DFT results

At the r2SCAN level, chalcopyrite-type CuPN2 (-1.6% biaxial strain in the (110) plane) shows an energy relative to the unstrained cell of 6.667 meV/atom and a mean in-plane stress, positive in tension of -7.083 GPa.
At the PBEsol0 level, LaScIn2O6 (R-3, No. 148) (-1.6% uniaxial strain along [11-20]) shows a theoretical band gap of 5.04 eV.
At the rVV10 level, ZrPtS2Se2 (P3m1, No. 156) (on the lattice of TiPtS2Se2) shows a lowest optical phonon at the zone centre (negative if imaginary) of 35.53 cm⁻¹.
At the PBEsol level, HfRhPt (P63/mmc) shows a phonon-limited resistivity at 300 K of 44.7 μΩ cm.
According to PBEsol, NbP (I41md, No. 109) has a density of states within about 0.4 eV of the Fermi level of 0.256 states/eV per atom.
According to PBEsol, ZnPbP2 (I-42d, No. 122) has a volume of 23.5 Å³/atom.
At the PBEsol level, Ca2SrWO6 (C2/m, No. 12) shows a bulk modulus of 114 GPa.
According to LDA, LaNiAl2 (Cmcm, No. 63) has a formation energy of -0.59 eV/atom.
According to LDA (VWN), ordered Mn3In0.5Ga0.5C (Fm-3m, No. 225) has a net magnetic moment of 1.24 μB/atom.
According to BEEF-vdW, BiSAt (P21/m, No. 11) (+4.5% uniaxial strain along [100], other dimensions held) has a theoretical smallest direct gap of 1.626 eV.
At the PBEsol level, CsAcSeTe (R3m, No. 160) (-0.8% uniaxial strain along [0001]) shows an energy relative to the unstrained cell of 0.279 meV/atom and a uniaxial stress, positive in tension of -0.274 GPa.
At the rVV10 level, Zr3S2Te4 (P3m1, No. 156) shows an elastic constant C33 of 41.36 GPa, an elastic constant C44 of 11.08 GPa and a Poisson's ratio (Hill average) of 0.250.
At the LC-ωPBE level, CsRbHCl (R3m, No. 160) (+1.6% biaxial strain in the (0001) plane, other dimensions held) (remark: without LO-TO splitting) shows a highest zone-center phonon frequency of 535 cm-1.
At the r2SCAN level, ordered In0.5Al0.5As0.5P0.5 (P-4m2, No. 115) shows a lowest optical phonon at the zone centre (negative if imaginary) of 58.87 cm⁻¹, a mean lattice thermal conductivity at 300 K of 21.86 W/(m K), a lattice thermal conductivity across the c axis at 300 K of 24.86 W/(m K) and a mean lattice thermal conductivity at 300 K with a single isotope of each element of 21.91 W/(m K).
According to HSEsol, NiPtBi2 (P-3m1, No. 164) (remark: without LO-TO splitting) has a highest zone-center phonon frequency of 217 cm-1.
According to LDA, YCu2Zn3 (P6/mmm, No. 191) has a density of states within about 0.2 eV of the Fermi level of 0.456 states/eV per atom.